compound; space group; system; functional; theoretical widest DOS gap near the Fermi level E_F [eV]; theoretical energy gap between occupied and unoccupied states [eV]; lab value
cadmium mercury telluride Cd3HgTe4; Pmm2, #25; Zn_Cd (site 2 of 2), 1 in every 12 substituted; GW (G0W0 from r²SCAN); 0.937; 0.937; Cd0.75Hg0.25Te (alloy, F-43m): optical gap = 1.03 eV (film, electrodeposited, annealed at 300 C, optical absorption)